DFT results

Calculations on the (100) surface of PbO (space group P212121) (7.9 Å film) with r2SCAN yield an EA of 2.75 eV.
Calculations on Co on the Sn site (CoSn) in CdI2-type SnSe₂ (1 in 9) with HSE06 (remark: doubtful) yield a net magnetic moment of the simulation cell (spin only) of 1 Bohr magnetons.
With r2SCAN+rVV10, we obtain for Tl₃SCl (space group C2/m, No. 12) a calculated largest spacing between adjacent energy levels near the Fermi level of 0.361 eV and a calculated E_LUMO − E_HOMO of 0.361 eV.
With PBEsol, we obtain for a neutral Se vacancy (VSe) (site 1 of 3) in HfBa₂Se₄ (space group P2₁/m, No. 11) (28-atom cell, from the pure elements) an E_f of 4.33 eV.
Calculations on Co on the Ni site (CoNi) in NiPd₆Mn (space group P4/mmm, No. 123) (1 in 4) with PBEsol+DMFT yield a largest long-lived d-shell local moment in the paramagnetic state of 4.146 Bohr magnetons and a maximum instantaneous local moment of a d shell of 4.222 Bohr magnetons.
Calculations on As on the P site (AsP) in a sheet of GeP (1 in 18) with SCAN yield an E_vac − E_VBM of 5.90 eV.
Calculations on VNbO₅ (space group Pmn2₁, No. 31) with HSE06+D3 (remark: doubtful: the cell and its end members may not have kept one structure) yield a mixing energy relative to V₂O₅ and Nb₂O₅ in the Pmmn structure of 20.26 meV/atom.
Calculations on neutral Ag on the Al site (AgAl) (next to 6 Al and 6 Cu) in Al₂Cu₃Ag₂ (space group R3m, No. 160) (28-atom cell, from the pure elements) with PBEsol yield an E_f of 0.28 eV.
With optB86b-vdW, we obtain for Pb2SnSeTe2 (space group P3m1) (remark: doubtful: it includes the strain energy of another functional's geometry) a ΔH_f of -0.42 eV atom⁻¹.
Calculations on S on the Cl site (SCl) in SrH₄O₂Cl₂ (space group C2/c, No. 15) (1 in 8) with r2SCAN+D3(BJ) yield a lattice constant a of 11.92 angstrom, a lattice constant b of 6.437 angstrom, a unit cell dimension c of 6.524 angstrom, an average bond length at the dopant site (2 nearest neighbors) of 2.153 angstrom and a ΔV/V (per-atom volumes) of 1.211 %.
With TM, we obtain for Hf2Ni (space group I4/mcm) a calculated electronic band gap of 0.00 eV. Experiment gives it a band gap of 0 eV (C16, a metal, no gap).
With HSE06, we obtain for Y₄AsP₂ (space group P2₁/m, No. 11) a D(E) averaged from about 0.4 eV below to about 0.4 eV above E_F of 0.449 states/eV per atom.